First-principles data

Compound & Space group & System & Method & Remark & Result \\
\hline
dried amorphous SiO2, with strained, exposed Si and 1.4 free OH per nm² & - & F atom (in C4F6; bonded to C; F-C 1.31 Å; one of 2 alike) of reacted hexafluorobutadiene (inserted into a surface Si-O bond), coverage 0.69 per nm² & PBEsol ΔSCF on r2SCAN+rVV10 geometries & its lab check passed, but had no case like this; one small patch, and a learned potential made the glass; the surface is metastable, as it has a lower form; other products may be lower & F 1s core ionization energy (relative to the vacuum level of the surface with no adsorbate, calibrated using one experimental peak) 694.14 eV \\
the reaction IrO* → Ir* + O* on Ir(211) & - & - & harmonic transition-state theory on r2SCAN+rVV10//rev-vdW-DF2 & the same calculation in rev-vdW-DF2 missed its lab check on barriers; the barrier may be too low, as DFT didn't follow the whole path & log10 of the rate constant of the forward reaction in s⁻¹ at 200 °C 0.2; log10 of the rate constant of the forward reaction in s⁻¹ at 300 °C 2.3; log10 of the rate constant of the forward reaction in s⁻¹ at 400 °C 3.8; log10 of the backward rate constant in site⁻¹ s⁻¹ at 300 °C and unit coverages 3.3 \\
Ti₃O & P312, #149 & r2SCAN structure & LAK + Boltzmann transport with a constant mean free path & not checked against measurements & three-axis-averaged transverse orbital Δρ/ρ(0) at Bℓ = 100 T nm (ℓ the mean free path) 1.6 %; three-axis-averaged transverse orbital Δρ/ρ(0) at Bℓ = 1000 T nm (ℓ the mean free path) 34 %; relative resistivity change from orbital motion in a longitudinal magnetic field, averaged over three axes at Bℓ = 100 T nm 0.79 %; relative resistivity change from orbital motion in a longitudinal magnetic field, averaged over three axes at Bℓ = 1000 T nm 14 % \\
clean (110) surface of RuAl & - & O atom (in CHO2; bonded to C, and to Al and Ru of the surface) of reacted HCOOH (split into CHO2 (on Al and Ru) and H (on Ru)), coverage 1.00 per nm² & RPBE ΔSCF on r2SCAN+rVV10 geometries & its lab check passed, but had no case like this; other products may be lower & O 1s core-level binding energy (CLBE, Fermi-level reference, aligned to one measured peak) 531.30 eV \\
amorphous InGaZnO4 (cooled at 270 K/ps) & - & O atom (neighbours Zn at 1.92 Å (which has 4 O), Zn at 2.03 Å (4 O), In at 2.09 Å (6 O), In at 2.28 Å (6 O); 1.77 Å from the defect) at an O vacancy (charge +2; the missing O was bonded to 1 In, 1 Ga and 2 Zn; nearest metals Zn at 1.6 Å, In at 2.3 Å, Zn at 2.3 Å, Ga at 2.7 Å and In at 3.4 Å) & r2SCAN & not checked against measurements; a learned potential made the glass; without the cell's charged background, about 0.2 eV higher per unit of positive charge; with the core hole its sign may differ & initial-state O 1s core-level shift (CLS) from the mean O binding energy in the defect-free film 0.56 eV; initial-state O 1s core-level binding energy shift relative to the same atom in the defect-free structure 1.02 eV \\
P-4m2 Si₃Ge with 3.12% of the Ge atoms replaced by P (3.8×10²⁰ cm⁻³) & - & ordered alloy, periodic array of neutral dopants, at the undoped r2SCAN lattice, no spin-orbit coupling & r2SCAN & the same calculation in HSE06 missed its lab check; the sampled k-points may miss some valleys & conductivity effective mass of the undoped host with an equal electron concentration in jellium 0.432 mₑ; intraband plasma frequency of the pure host at equal electron doping with a homogeneous neutralizing background 1.10 eV \\
Sn₂AuLi₂ & I4₁/amd, #141 & r2SCAN structure & r2SCAN with spin–orbit coupling & - & ρ₀λ product along a (constant mean free path approximation) 18.6 ×10⁻¹⁶ Ω m²; resistivity–mean free path product for transport along c, constant-λ approximation 25.9 ×10⁻¹⁶ Ω m²; ρ×λ figure of merit (constant mean free path, from the isotropic average of the conductivity tensor) 20.5 ×10⁻¹⁶ Ω m² \\
β-trisilicon tetranitride & - & B_Si-V_N complex, charge -1, spin 1/2, on the N site with 3 Si at a mean 1.73 Å, about Cs symmetry, nucleus: Si with 3 N at 1.81 to 1.83 Å, with the most spin, mean of 2 alike & r2SCAN on HSE06 geometries & this charge is never the stable one; the isotropic part lacks core polarization & isotropic HFCC of ²⁹Si -977 MHz; anisotropic part b of the silicon-29 hyperfine interaction (where A∥ = a + 2b) -29.3 MHz \\
AlSb & F-43m & 30° Shockley partial, Burgers vector 1/6⟨112⟩, line along ⟨110⟩, glide plane (111), core structure: glide set, with its core atoms paired along the line, dipole array with cores 21 Å apart & r2SCAN & not checked against measurements & E_c at r_0 = b, Al/Sb core average 0.116 eV/Å; total energy per unit length of dislocation line, E_core + E_el + E_SF, Al/Sb core average 0.322 eV/Å; pre-logarithmic factor of the dislocation elastic energy 0.107 eV/Å; volume change per unit dislocation length, Al/Sb core average 1.4 Å³/Å \\
monoclinic hafnium dioxide & P2₁/c, #14 & N_O, charge -1, on the O site with 4 Hf at 2.14 to 2.25 Å, atom: O with 3 Hf at 2.02 to 2.15 Å and 1 N at 2.57 Å, 2.6 Å from the defect & r2SCAN ΔSCF & such values missed their lab check & oxygen 1s core-electron binding energy minus its value at the same site in the defect-free lattice -0.38 eV; ΔE_B(O 1s) relative to the perfect-crystal O site average -0.63 eV; O 1s BE shift due to initial-state effects, relative to the same lattice site in the pristine bulk -0.34 eV; final-state relaxation contribution to the O 1s BE shift from the perfect-lattice value at the same site -0.04 eV \\
the gas-phase dissociative ionization e⁻ + HCHO → CH2 + O⁺ + 2 e⁻ & - & - & r2SCAN-D4//ωB97X-D3(BJ) & not checked against measurements & thermodynamic threshold energy at 0 K 21.08 eV \\
otherwise H-covered Si(110) & - & band of the symmetric Si-H stretch of SiH2 bonded to Cl and Si (one mode per cell) at the reacting site after the step SiH2Cl2(g) → SiH2Cl* + Cl* (at two bonded surface atoms (bare Si and bare Si)), 1.3 nm² cell & rev-vdW-DF2 & the product may have lower forms & harmonic wavenumber 2148 cm-1 \\
dissociative electron attachment to gas-phase In(SiH₃)₃ forming SiH₃⁻ and In(SiH₃)₂ & - & - & PBE0-D3(BJ)//ωB97X-D3(BJ) & not checked against measurements & thermodynamic threshold energy at 0 K 1.22 eV \\
unpassivated germanium (100) in the p(2×2) tilted-dimer structure & - & Cl atom (bonded to Ge of the surface) of reacted SiH2Cl2 (split into ClH2Si (on Ge) and Cl (on Ge)), coverage 0.78 per nm² & r2SCAN on r2SCAN+rVV10 geometries & other products may be lower & initial-state Bader charge of Cl (no core hole) -0.57 e; Bader charge on Cl in the core-hole state, including the charge of the hole 0.07 e; increase in the adsorbate's Bader electron population with the core hole (an overestimate of the charge transfer) 0.29 \\
[Zn(H₃SiO₄)(H₂O)₅]⁺ cation in water & - & octahedral, singlet, ligand bound by 1 O, protonated at O ×3; ligand, in any protonation state: silicate & ωB97M-V/SMD//B3LYP-D4 with no outer waters & - & highest occupied molecular orbital (HOMO) energy -10.610 eV; E_LUMO (possibly a diffuse state) 0.343 eV; ΔG_solv (implicit solvent) -335.2 kJ/mol; dipole moment relative to the centre of mass 9.07 D \\
In-Ga-Zn oxide (amorphous, 1:1:2 metal atomic ratio) & - & O atom (bonded to 1 In and 2 Zn; 2.94 Å from the defect) at interstitial H (charge -1; as H on metal; nearest metals Zn at 1.7 Å, Zn at 1.9 Å, In at 2.2 Å, Zn at 2.7 Å and Ga at 3.5 Å) & r2SCAN & such values missed their lab check; a learned potential made the glass; usually not the lowest form at this charge & oxygen-17 quadrupolar coupling C_Q 4.73 MHz; asymmetry parameter of the nuclear quadrupole interaction 0.38 \\